Calculated properties

a single Bi adatom at a B step (with a triangular microfacet) of Cu(111) by RPBE (remark: the same calculation in r2SCAN+rVV10 missed its lab check on metal adatoms) → adatom adsorption energy at the lower step edge, referenced to the isolated atom (negative if bound) -2.966 eV
one Cr adatom at the A step of Rh(111), the step with a square microfacet by DFT-PBEsol (remark: the same calculation in r2SCAN+rVV10 missed its lab check on metal adatoms) → adatom adsorption energy at the lower step edge, referenced to the isolated atom (negative if bound) -4.661 eV
adsorbed Fe monomer at a type-B step (triangular microfacet) on Pd(111) by RPBE (remark: the same calculation in r2SCAN+rVV10 missed its lab check on metal adatoms; the adatom is metastable, as it's lower once it enters or rearranges the surface; the slab's magnetism may be an artefact) → adatom adsorption energy at the lower step edge, referenced to the isolated atom (negative if bound) -4.179 eV
a single Mg adatom at a close-packed step of Pt(100) by r2SCAN+rVV10 (remark: this method missed its lab check on metal adatoms; the program warned about an electronic state) → adatom adsorption energy at the lower step edge, referenced to the isolated atom (negative if bound) -4.401 eV